{"formula": "amorphous ternary oxide containing indium and zinc in a mole ratio of 2 to 1", "case": "O atom (bonded to 2 In and 2 Zn; 2.90 Å from the defect) at interstitial H (charge +1; as a hydroxyl; nearest metals In at 2.6 Å, In at 2.6 Å, In at 2.6 Å, In at 2.7 Å and Zn at 2.8 Å)", "xc": "r2SCAN", "remark": "such values missed their lab check; a learned potential made the glass; includes a lasting rearrangement of the glass", "C_Q(¹⁷O) [MHz]": -3.48, "quadrupolar asymmetry": 0.19}
{"formula": "amorphous In-Ga-Zn oxide (In:Ga:Zn = 3:2:1)", "case": "O atom (bonded to 2 Ga and 1 Zn at 1.86 to 1.93 Å), defect-free, quenched sample 7", "xc": "r²SCAN with semicore states", "remark": "such values missed their lab check; a learned potential made the glass", "C_Q(¹⁷O) [MHz]": 4.96}
{"formula": "amorphous In-Ga oxide (In:Ga = 1:2)", "case": "O atom (bonded to 3 Ga; 3.05 Å from the defect) at an O vacancy with one H 4.3 Å away (charge +1; as H on metal; the missing O was bonded to 1 In and 2 Ga; the metals nearest to the vacant site are Ga at 1.9 Å, In at 2.0 Å, Ga at 2.3 Å, In at 2.9 Å and Ga at 3.5 Å)", "xc": "r2SCAN", "remark": "such values missed their lab check; a learned potential made the glass", "C_Q(¹⁷O) [MHz]": 6.46, "quadrupolar asymmetry": 0.23}
{"formula": "amorphous In-Ga oxide (In:Ga = 2:1)", "case": "O atom (bonded to 3 In; 2.77 Å from the defect) at an O vacancy with one H 4.3 Å away (charge -1; as H on metal; the missing O was bonded to 2 In and 1 Ga; the metals nearest to the vacant site are In at 1.8 Å, In at 2.0 Å, In at 2.2 Å, In at 2.3 Å and In at 3.8 Å)", "xc": "LAK on r²SCAN geometries", "remark": "such values missed their lab check; a learned potential made the glass; it may ionize in a larger cell; metals trap two of the electrons, and in HSE06 such forms are almost never as stable as charge +1", "C_Q(¹⁷O) [MHz]": 4.65}
{"formula": "amorphous Ga-Zn oxide (Ga:Zn = 5:1)", "case": "O atom (bonded to 3 Ga at 1.81 to 2.23 Å), defect-free, quenched sample 6", "xc": "LAK on r²SCAN geometries", "remark": "such values missed their lab check; a learned potential made the glass", "C_Q(¹⁷O) [MHz]": 5.04}
{"formula": "amorphous In-Ga-Zn-O (In:Ga:Zn = 2:3:1)", "case": "O atom (bonded to 1 In, 2 Ga and 1 Zn; 2.37 Å from the defect) at an O vacancy with one H 2.9 Å away (charge -1; as H on metal; the missing O was bonded to 2 In and 2 Ga; the metals nearest to the vacant site are Zn at 0.9 Å, In at 2.2 Å, In at 2.4 Å, Ga at 2.6 Å and Zn at 3.4 Å)", "xc": "HSE06 on r²SCAN geometries", "remark": "such values missed their lab check; a learned potential made the glass; metals trap two of the electrons, and in HSE06 such forms are almost never as stable as charge +1", "C_Q(¹⁷O) [MHz]": -4.09}
{"formula": "amorphous ternary oxide containing gallium and zinc in a mole ratio of 1 to 1", "case": "O atom (bonded to 1 Ga and 2 Zn; 2.96 Å from the defect) at an O vacancy with one H 2.2 Å away (charge -1; as H on metal; the missing O was bonded to 1 Ga and 3 Zn; the metals nearest to the vacant site are Zn at 1.5 Å, Zn at 1.9 Å, Zn at 2.1 Å, Ga at 2.3 Å and Ga at 3.4 Å)", "xc": "r2SCAN", "remark": "such values missed their lab check; a learned potential made the glass; the structure isn't a minimum in HSE06; metals trap two of the electrons", "C_Q(¹⁷O) [MHz]": 4.82, "quadrupolar asymmetry": 0.26}
{"formula": "amorphous ternary oxide containing indium and zinc in a mole ratio of 1 to 1", "case": "O atom (bonded to 1 In and 3 Zn; 2.57 Å from the defect) at interstitial H (charge -1; as H on metal; nearest metals In at 1.8 Å, In at 1.9 Å, Zn at 2.9 Å, Zn at 3.0 Å and Zn at 3.2 Å)", "xc": "r2SCAN", "remark": "such values missed their lab check; a learned potential made the glass; usually not the lowest form at this charge", "C_Q(¹⁷O) [MHz]": 2.86, "quadrupolar asymmetry": 0.74}
{"formula": "amorphous Ga-Zn oxide (Ga:Zn = 2:1)", "case": "O atom (bonded to 2 Ga and 2 Zn; 3.09 Å from the defect) at interstitial H (charge +1; as a hydroxyl; nearest metals Ga at 2.4 Å, Zn at 2.5 Å, Ga at 2.5 Å, Ga at 2.6 Å and Zn at 3.3 Å)", "xc": "LAK on r²SCAN geometries", "remark": "such values missed their lab check; a learned potential made the glass; the sign means little, as η is near 1", "C_Q(¹⁷O) [MHz]": 3.07}
{"formula": "amorphous Ga2O3", "case": "O atom (of a hydroxyl; neighbours Ga at 1.85 Å (which has 4 O), Ga at 1.93 Å (5 O); H at 1.021 Å; 1.02 Å from the defect) at interstitial H (charge +1; as a hydroxyl; nearest metals Ga at 2.3 Å, Ga at 2.3 Å, Ga at 2.5 Å, Ga at 2.5 Å and Ga at 3.1 Å)", "xc": "LAK on r²SCAN geometries", "remark": "such values missed their lab check; a learned potential made the glass", "C_Q(¹⁷O) [MHz]": 5.73, "quadrupolar asymmetry": 0.56}
{"formula": "amorphous ternary oxide containing indium and gallium in a mole ratio of 3 to 1", "case": "O atom (bonded to 2 In and 1 Ga at 1.97 to 2.17 Å), melt-quench model no. 7, without defects", "xc": "LAK on r²SCAN geometries", "remark": "such values missed their lab check; a learned potential made the glass", "C_Q(¹⁷O) [MHz]": 4.30}
{"formula": "amorphous In-Ga oxide (In:Ga = 1:5)", "case": "O atom (bonded to 3 Ga; 3.56 Å from the defect) at an O vacancy with one H 2.9 Å away (charge -1; as H on metal; the missing O was bonded to 4 Ga; the metals nearest to the vacant site are Ga at 1.4 Å, Ga at 1.5 Å, Ga at 2.4 Å, Ga at 3.5 Å and Ga at 3.8 Å)", "xc": "LAK on r²SCAN geometries", "remark": "such values missed their lab check; a learned potential made the glass; metals trap two of the electrons, and in HSE06 such forms are almost never as stable as charge +1", "C_Q(¹⁷O) [MHz]": 3.09}
{"formula": "amorphous In-Ga-Zn oxide (In:Ga:Zn = 1:2:1)", "case": "O atom (bonded to 2 In, 1 Ga and 1 Zn at 2.01 to 2.23 Å), defect-free, quenched sample 7", "xc": "LAK on r²SCAN geometries", "remark": "such values missed their lab check; a learned potential made the glass", "C_Q(¹⁷O) [MHz]": -1.96}
{"formula": "amorphous ternary oxide containing gallium and zinc in a mole ratio of 1 to 2", "case": "O atom (bonded to 3 Ga; 3.48 Å from the defect) at interstitial H (charge -1; as a hydroxyl; nearest metals Zn at 2.4 Å, Zn at 2.4 Å, Zn at 2.4 Å, Zn at 2.7 Å and Ga at 2.9 Å)", "xc": "r2SCAN", "remark": "such values missed their lab check; a learned potential made the glass; it may ionize in a larger cell; metals trap two of the electrons, and in HSE06 such forms are almost never as stable as charge +1; includes a lasting rearrangement of the glass", "C_Q(¹⁷O) [MHz]": 4.82, "quadrupolar asymmetry": 0.68}
{"formula": "amorphous ternary oxide containing indium and zinc in a mole ratio of 1 to 2", "case": "O atom (bonded to 1 In and 3 Zn at 1.91 to 2.38 Å), melt-quench model no. 4, without defects", "xc": "r²SCAN with semicore states", "remark": "such values missed their lab check; a learned potential made the glass; the sign means little, as η is near 1", "C_Q(¹⁷O) [MHz]": 2.51}
{"formula": "amorphous In-Ga-Zn oxide (In:Ga:Zn = 2:1:2)", "case": "O atom (bonded to 1 In and 2 Ga; 3.11 Å from the defect) at an O vacancy (charge +2; the missing O was bonded to 3 In and 1 Zn; nearest metals Zn at 2.0 Å, In at 2.2 Å, In at 2.6 Å, Zn at 2.8 Å and In at 3.2 Å)", "xc": "r2SCAN", "remark": "such values missed their lab check; a learned potential made the glass", "C_Q(¹⁷O) [MHz]": 4.69, "quadrupolar asymmetry": 0.59}